Formula & Case & Theory & Remark & Result \\
\hline
H$_2$S adsorbed on hydroxylated m-HfO$_2$(-111), 2.3 terminal + 2.3 bridging OH nm⁻² & coverage 0.76 per nm², intact & r2SCAN+rVV10 & - & net Bader charge on the adsorbate 0.02 e; vacuum level shift on adsorption -0.05 eV \\
amorphous InGaZnO$_4$ & In atom (bonded to 5 O; 3.80 Å from the defect) at interstitial H (charge -1; as H on metal; nearest metals Zn at 1.7 Å, Ga at 1.7 Å, Ga at 3.1 Å, In at 3.4 Å and In at 3.4 Å) & r²SCAN & not checked against measurements; a learned potential made the glass; usually not the lowest form at this charge; includes a lasting rearrangement of the glass; without the cell's charged background, about 0.2 eV higher per unit of positive charge; with the core hole its sign may differ & initial-state In 1s binding-energy shift (relative to its element's mean in the defect-free film) 0.16 eV; initial-state In 1s binding-energy shift (relative to the same atom without the defect) -0.25 eV \\
P impurity at the (10-13) symmetric tilt boundary with [1-210] tilt axis in hexagonal close-packed Ru & most stable site, one solute atom per 0.67 nm² & r²SCAN & - & shortest P-Ru distance from the solute 2.41 Å; Bader charge of the P solute -0.35 e; Voronoi volume of the P solute 13.6 Å³ \\
amorphous SiO$_2$ surface bearing 4.1 OH groups per nm² & reaction O-H* + Hf(NMe2)4 → O-Hf(NMe2)3* + HNMe2 (Hf(NMe2)4 = tetrakis(dimethylamido)hafnium) at a full inhibitor layer of HCOOH (bound by HCOOH + OH* → CHO2* + H2O; 4.1 per nm²), less one molecule per cell,, 1.45 nm² cell & HSE06-D3(BJ)//r2SCAN+rVV10 & not checked against measurements; from a constrained structure, not a true saddle; one patch of a glass that a learned potential made; the slab has a lower form & transition-state energy (relative to the separated reactants) -0.83 eV; activation barrier (from the adsorbed state) 0.16 eV \\
amorphous In-Zn oxide (In:Zn = 1:5) & Zn atom (with a share of the trapped electrons; neighbours O at 1.94, 1.94 and 2.03 Å; nearest metal In at 2.68 Å; 1.68 Å from the defect) at an O vacancy (charge 0; the missing O was bonded to 1 In and 4 Zn; nearest metals Zn at 1.7 Å, Zn at 1.7 Å, In at 2.3 Å, Zn at 2.3 Å and Zn at 2.4 Å) & r²SCAN & a learned potential made the glass; it may ionize in a larger cell & gain of s electrons in the atom's sphere (relative to the same atom without the defect) 0.05 \\
SiH3(NMe2) adsorbed on bare β-Si3N4(0001) & coverage 0.67 per nm², reacted: split into SiC2H8N (on N and Si) and H (on Si), 1 Si-H bond opened & RPBE-D3//r2SCAN+rVV10 & not checked against measurements; the surface is metastable, as it has a lower form; other products may be lower & reactive adsorption energy from the gas (negative if exothermic) -4.98 eV \\
2×1-reconstructed (100) face of silicon with one hydrogen atom chemisorbed on every dimer atom & band of the rock of CH3 bonded to Al (the highest in wavenumber of 3 such; one mode per cell) at the reacting site after the step Si-H* + AlMe3 → Si-AlMe2* + CH4, 1.2 nm² cell & rev-vdW-DF2 & not checked against measurements; the product may have lower forms & infrared intensity (per cell, field normal to the surface) 76 km/mol \\
Si(NH$_2$)$_2$(SiH$_3$)(NHSiH$_3$) + H$_3$PO$_4$ → SiH$_3$(NH$_2$) + Si(NH$_2$)$_2$(SiH$_3$)(OP(O)(OH)$_2$) in aqueous solution & undissociated molecules at 1 mol/L in pure water, no explicit solvent & r2SCAN-D4/SMD//B3LYP-D4 & checked against only a few measurements & Gibbs energy of reaction at 25 °C -65.3 kJ/mol \\
gaseous IrO(OH)2⁻ & singlet, anion of: dihydroxooxoiridium & PBE0-D3(BJ)//ωB97X-D3(BJ) & a ground state's spin is unsure & electronic energy of the triplet relative to the singlet 0.03 eV \\
CH$_3$O adsorbed on the (100) facet of RuAl with Al as the terminating layer & - & optB88-vdW//rev-vdW-DF2 & the same calculation in rev-vdW-DF2 missed its lab check & formation energy (against CH4(g), H2O(g) and H2(g)) -0.49 eV \\
step in which adsorbed CH$_3$C(O)$_2$CHC(CH$_3$)O and adsorbed O react to give adsorbed CH$_3$C(O)$_2$CHC(CH$_2$)O and adsorbed OH on Mo(110) & - & RPBE//rev-vdW-DF2 & the barrier may be too low, as DFT didn't follow the whole path & activation barrier from the separately adsorbed reactants 1.31 eV \\